DFT results

[PBEsol] TiHfAu (P4/nmm, No. 129): resistivity times mean free path, ρλ (in the basal plane) = 8.472 10⁻¹⁶ Ω m², resistivity times mean free path, ρλ (along c) = 20.92 10⁻¹⁶ Ω m², Poisson's ratio (Hill average) = 0.312, longitudinal speed of sound in a polycrystal = 3.997 km/s, transverse speed of sound in a polycrystal = 2.087 km/s, elastic Debye temperature = 264.4 K
[G0W0+BSE] GeSiO4 (I41md): refractive index at 589 nm with excitons = 1.901